DFT results

CSi9Ti15 [P63mc] / r²SCAN / number of electrons in occupied 3d states per Ti atom 3.0 / occupied Ti 3d band centre relative to EF -1.72 eV / number of electrons in occupied 3p states per Si atom 3.2 / occupied Si 3p band centre relative to EF -3.00 eV / number of electrons in occupied 2p states per C atom 3.4 / occupied C 2p band centre relative to EF -3.25 eV